With PBE, we obtain for LaRu3Si2 (P6/mmm, no. 191) (uniaxial strain ε = -1.5% along [0001]) a calculated band-gap energy of 0.0 eV. Measurements on unstrained LaRu3Si2 (phase not stated) find a band gap of 0 eV (a metal, no gap).

Calculations on La2SSe2 (P-6m2) (-2.4% biaxial strain in the (10-10) plane) with HSE06@PBE yield a calculated band-gap energy of 2.0 eV.

With r2SCAN, we obtain for Br2CuFV (P2/m, no. 10) (pressurized to 5 GPa) (remark: doubtful) a calculated band-gap energy of 0.5 eV.

Calculations on LaYO3 (P3m1) (-1.2% biaxial strain in the (0001) plane) with HSE06@PBE yield a calculated band-gap energy of 5.9 eV.